Q: What does DFT-PBEsol give for ordered In0.75Ga0.25P (P-43m) (uniaxial [110] strain of -3.6%) (remark: without LO-TO splitting)?
A: The highest-frequency Γ mode without LO–TO splitting is 339 cm-1.

Q: What does PET-OMat-S (machine-learned potential) give for ordered ScTa0.5Nb0.5N2 (P3m1) (+2.4% equibiaxial strain in (11-20))?
A: The strain energy per atom is 19.56 meV atom⁻¹ and the average in-plane stress (tensile positive) is 11.55 GPa.

Task: estimate the DFT-PBEsol result for ordered In0.5Ga0.5P0.25As0.75 (Cm).
Answer: average volume per atom 24.7 Å³ per atom

Task: estimate the GFN1-xTB (tight binding) result for ordered W0.25Mo0.75S2 (P-6m2) (remark: doubtful: it relaxed to a cell whose proportions differ from the given one's by over 8%).
Answer: elastic stiffness c13 12.17 GPa, elastic stiffness c33 82.55 GPa, elastic stiffness c44 7.84 GPa and Poisson's ratio (Voigt–Reuss–Hill average) 0.291

Q: What does DFT-PBEsol give for a freestanding sheet of BiSb3Se2Te4 (in-plane uniaxial ε = -0.8%, ⊥ shortest lattice translation)?
A: The ionization potential (IP) is 5.00 eV.

Task: estimate the DFT-r2SCAN result for MoSnTe4 (P3m1).
Answer: computed Eg 0.00 eV

Task: estimate the DFT-PBEsol result for Ti4C3N (Pm-3m) (remark: without LO-TO splitting).
Answer: highest-frequency Γ mode without LO–TO splitting 606 cm-1

Q: What does DFT-PBE give for GaAlSe3 (Imma)?
A: The density of electronic states g(E) within roughly 0.2 eV on either side of the Fermi level is 0.203 states/eV per atom.

Q: What does DFT-PBE give for LiAuB2C2 (P-3m1)?
A: The ρ_calc is 6.005 g cm⁻³, the mean nearest-neighbour distance is 1.889 Å, the length of lattice vector a is 2.719 Å, the c-axis lattice parameter is 10.78 Å and the mean bond length between the Au site and its 18 nearest neighbours is 3.547 Å.

Q: What does DFT-PBEsol give for CrB-type vanadium monoboride (Cmcm) (+1.5% equibiaxial strain in (001), other strain components zero)?
A: The density of electronic states g(E) within roughly 0.2 eV on either side of the Fermi level is 0.324 states/eV per atom and the Fermi-surface average of vF is 3.754 10⁵ m/s.

Task: estimate the DFT-PBE result for InBP2 (P3m1).
Answer: density of electronic states g(E) within roughly 0.2 eV on either side of the Fermi level 0.104 states/eV per atom, modulus of rigidity (Hill average) 42.52 GPa, aggregate Young's modulus Y (VRH) 108.4 GPa, elastic stiffness c11 117.7 GPa, elastic stiffness c12 47.42 GPa and elastic stiffness c13 45.08 GPa

Q: What does vdW-DF give for HfTiO4 (P-4m2)?
A: The computed minimum vertical band gap is 2.522 eV.

Q: What does PET-OMat-S (machine-learned potential) give for Zr4Co7Ge6 (Im-3m) (+1.6% biaxial strain in the (001) plane, other dimensions held)?
A: The strain energy per atom is 8.551 meV atom⁻¹ and the average in-plane stress (tensile positive) is 5.713 GPa.

Task: estimate the DFT-PBEsol result for W2MoSi6 (C222) (uniaxial [100] strain of +3%).
Answer: maximum distance from Mo to its first-shell neighbors 2.690 Å and average transverse strain -0.534 %

Task: estimate the DFT-PBEsol result for MgCdCo2O4 (R3m).
Answer: ρ_calc 5.375 g cm⁻³, mean nearest-neighbour distance 1.961 Å, length of lattice vector a 3.247 Å, c-axis lattice parameter 32.33 Å and mean bond length between the Co site and its 4 nearest neighbours 1.939 Å

Q: What does DFT-PBEsol give for Sr2TiHfO6 (Fm-3m)?
A: The enthalpy of formation is -3.38 eV/atom.